Computed values

[r2SCAN meta-GGA] tetragonal PdRh8(110) slab (I4/mmm), 11.4 Å thick: work function = 5.12 eV
[DFT (PBEsol)] Ru2CoCuAl4, (110) film, about 8 Å thick, with Ag for the outermost Al: work function = 4.68 eV
[MACE-MPA-0 (machine-learned potential)] tetragonal CoLaBN(100) slab (P4/nmm), 16.6 Å thick: surface energy = 1.72 J/m2
[DFT-LDA] trigonal Ta2Sr5Sb2O15 (P3m1) (remark: doubtful: it includes the strain energy of another functional's geometry): formation energy = -3.05 eV/atom
[r2SCAN+D3(BJ)-ATM] hexagonal GaMg2 (P63/mmc), Li substituting for Mg (Li_Mg), 1 of 36 replaced: density of states within about 0.4 eV of the Fermi level = 0.377 states/eV per atom
[PET-MAD-S 1.6 (machine-learned potential)] rhombohedral Y8GeAs4S3 (R-3m), neutral interstitial B atom (B_i), pure-element reservoirs, 32-atom supercell: formation energy = 2.52 eV
[HSE06 hybrid DFT] trigonal VMnTlCl6 (P312): largest spin moment on one atom = 4.563 μB
[r2SCAN meta-GGA] SnGe3 (P2/m): formation energy = 0.07 eV/atom
[HSE06 hybrid DFT] trigonal HfBaAs2O8 (P-3), Ge substituting for As (Ge_As), 1 of 6 replaced: calculated widest gap near the Fermi level = 4.522 eV, calculated gap between filled and empty levels = 1.432 eV, net spin moment of the cell = 1 μB, largest spin moment on one atom = 0.688 μB
[DFT (PBEsol)] α-PbO2-type MnF2, neutral interstitial H atom (H_i), F-rich environment, 24 atoms per supercell: formation energy = 1.66 eV
[r2SCAN meta-GGA] Ag5Au3Sn (Imm2) (remark: doubtful: the k-mesh, or the interpolation on it, may be too coarse): lattice constant a = 4.086 Å, lattice constant b = 8.929 Å, lattice constant c = 8.881 Å
[PET-OMat-S (machine-learned potential)] AlTa3C2 MAX phase, Ge substituting for C (Ge_C), 1 of 16 replaced: substitution energy = 4.71 eV
[WC] InAu2Sb (P-6m2), neutral Sb-on-In antisite, 32-atom cell, from the pure elements (remark: doubtful: it includes the strain energy of another functional's geometry): formation energy = 0.69 eV
[r2SCAN meta-GGA] trigonal ordered Mg2Si0.5Ge0.5O4 (P3m1): hole mass (harmonic mean over directions) = 3.886 m_e, shear modulus (Hill average) = 69.88 GPa, Young's modulus (Hill average) = 175.9 GPa, energy of mixing from Mg2SiO4 and Mg2GeO4 in the P-3m1 structure = 1.206 meV/atom, Poisson's ratio (Hill average) = 0.259, longitudinal speed of sound in a polycrystal = 7.713 km/s
[HSE12] HgTeSe2, S substituting for Se (S_Se) in a sheet, 1 of 24 replaced: ionization potential = 6.06 eV
[HSE06 hybrid DFT] monoclinic ZnLiRbO2 (C2/m): calculated widest gap near the Fermi level = 3.813 eV, calculated gap between filled and empty levels = 3.813 eV
[r2SCAN meta-GGA] monoclinic PdPtF5 (C2/c), Ag substituting for Pt (Ag_Pt), 1 of 4 replaced: lattice constant a = 8.224 Å, lattice constant b = 11.09 Å, lattice constant c = 5.536 Å, mean distance from the doped site to its 4 nearest neighbours = 2.165 Å, change in volume per atom = 0.929 %
[r2SCAN meta-GGA] tetragonal AlCaSi(110) slab (I41md), 13.4 Å thick: work function = 3.68 eV
[r2SCAN meta-GGA] hexagonal Ni3Cs2S4 (P63/mmc): lattice constant a = 5.847 Å, lattice constant c = 15.27 Å
[DFT (PBEsol)] rutile GeO2(100) slab (P42/mnm), 4.4 Å thick: ionization potential = 8.61 eV
[r2SCAN+SOC] tetragonal Rh4ZrLa2Sb3 (P-4m2), neutral Sb monovacancy (V_Sb) (4-fold site), 30-atom supercell: density of states within about 0.4 eV of the Fermi level = 0.689 states/eV per atom
[HSE06 hybrid DFT] tetragonal Nb2Zr2CN (P4mm), Hf substituting for Zr (Hf_Zr) (next to 1 N), 12.5% Hf doping: density of states within about 0.4 eV of the Fermi level = 0.455 states/eV per atom
[MACE-MPA-0 (machine-learned potential)] orthorhombic Sn2Ni(010) slab (Pnma), 8.0 Å thick: surface energy = 0.74 J/m2
[B1WC] tetragonal Mn2Sr2OSe2F2 (I4/mmm), Bi substituting for Se (Bi_Se), 1 of 8 replaced: calculated widest gap near the Fermi level = 1.559 eV, calculated gap between filled and empty levels = 0.000 eV
[r2SCAN+D3(BJ)-ATM] cubic Zn3N2 (Ia-3): formation energy = -0.05 eV/atom [observed: formation enthalpy = -22.2 kJ/mol (cubic D5_3 type, 298 K)]
[r2SCAN meta-GGA] tetragonal Co2TmGe2(100) slab (I4/mmm), 3.9 Å thick (remark: doubtful: the cell isn't fully relaxed): density of states within about 0.2 eV of the Fermi level = 1.068 states/eV per atom, spin polarisation near the Fermi level = -51.66 %, largest spin moment on one atom = 1.480 μB
[HSE06 hybrid DFT] hexagonal ordered CaZnSi0.5Ge0.5(11-20) slab (P-6m2), 8.4 Å thick (remark: doubtful: it includes the strain energy of another functional's geometry): surface energy = 1.10 J/m2
[DFT (PBEsol)] Zr4Pd4SnGeSi2 (Pm): electron effective mass = 0.63 m_e
[DFT (PBEsol)] tetragonal Al5NiFe4 (P4/mmm): transverse speed of sound in a polycrystal = 4.242 km/s, elastic Debye temperature = 621.2 K
[MACE-MPA-0 (machine-learned potential)] scheelite-type VGdO4(001) slab, 8.5 Å thick: surface energy = 0.68 J/m2
[HSE06 hybrid DFT] trigonal Sn6InCu3Au2(10-10) slab (P-3m1), 11.2 Å thick: calculated band gap = 0.00 eV
[MS-PBEl] scheelite-type MoSrO4, Ti substituting for Mo (Ti_Mo), 1 of 4 replaced: net spin moment of the cell = 2 μB, largest spin moment on one atom = 0.619 μB